DFT results

[r2SCAN+rVV10] a-SrTiO3, reaction Sr-O + NH3 → Sr-NH2 + H-O of one molecule with one Sr-O bond, typical site, 2.5 Å Sr–O bond between the attacked Sr (bonded to 8 O) and the leaving O (bonded to 1 Ti and 3 Sr, at 94°, 106° and 114° to the bond), encounter complex before reaction (remark: a learned potential made the glass; other bonds change too): QTAIM charge of the attacked Sr center = 1.60 e, q_Bader(leaving O) = -1.26 e, atoms-in-molecules (AIM) net charge of the molecule's nitrogen = -1.36 e, Bader charge of the transferred hydrogen = 0.47 e